Calculated properties

r²SCAN+rVV10 gives V,N-codoped t-HfO₂ (P42/nmc) with 6.25% V on the cation sublattice and 3.12% N on the anion sublattice (stress-free, one quasi-random Hf30V2O62N2 cell) (remark: not checked against measurements; the tetragonal cell is distorted, and is tetragonal only on average) a B_H of 212 GPa and a G_VRH of 47 GPa.
HSE06 on r²SCAN geometries predicts that an O atom (bonded to 4 In at 2.12 to 2.48 Å) in In₂O₃ (amorphous) (defect-free, quenched sample 1) (remark: such values missed their lab check; a learned potential made the glass) has a C_Q(¹⁷O) of 2.87 MHz.